| formula | space group | system | theory | result | measured |
|---|---|---|---|---|---|
| Os₂MnO₆ | #12 | - | r2SCAN | theoretical band gap 0.00 eV | - |
| HfGe₃ | #74 | - | r2SCAN | magnetic moment 0.00 μB per atom | - |
| BaV₂O₆H | #6 | - | r²SCAN+U | formation energy -2.37 eV per atom | - |
| SnCo₅Mn₂ | #123 | - | r2SCAN | volume 12.5 Å³ per atom | - |
| NbSeO₄F | #25 | - | r²SCAN+rVV10 | magnetic moment 0.00 μB per atom | - |
| SnAlCoFe₇ | #160 | compare: mixture | RPBE | volume in RPBE 12.85 Å³ per atom; formation energy in RPBE -0.057 eV per atom; largest moment on an atom in RPBE 2.64 μB | - |
| In₅ScS₄ | #10 | no spin | r²SCAN+rVV10 | formation energy -0.88 eV per atom | - |
| β-tellurium(IV) oxide | #61 | - | r²SCAN+rVV10 | bulk modulus 38 GPa | bulk modulus = 51.3 GPa (orthorhombic) |
| Co₂CuLuO₄ | #164 | - | r²SCAN+U | density 6.66 g/cm³; energy above competing phases 15 meV/atom | - |
| barium silicofluoride | #166 | - | the RPA on formation and cohesion (on r²SCAN's orbitals) | formation energy by the RPA -3.78 eV per atom; cohesive energy by the RPA 5.10 eV per atom | formation enthalpy = -2894 kJ/mol (298 K) |
| MnCaO₂ | #15 | - | r²SCAN+U | density 4.28 g/cm³ | - |
| SnBiLaS₅ | #10 | - | r²SCAN+rVV10 | density 5.85 g/cm³; energy above competing phases 53 meV/atom; cohesive energy 4.30 eV/atom | - |